Simulation summary

At the PBE level, PtAu (P4/mmm, no. 123) (remark: doubtful: it includes the strain energy of another functional's geometry) shows an enthalpy of mixing ΔH_mix with respect to pure Fm-3m platinum and Fm-3m gold of 76.38 meV atom⁻¹.
At the EAM (force field) level, Pt7Au (Fm-3m, no. 225) shows an enthalpy of mixing ΔH_mix with respect to pure Fm-3m platinum and Fm-3m gold of 92.43 meV atom⁻¹, a ν_VRH of 0.408, an aggregate compressional wave velocity VP of 3.984 km s⁻¹, a transverse acoustic velocity vT in polycrystalline form of 1.572 km s⁻¹ and a Debye temperature derived from elastic moduli of 213.7 K.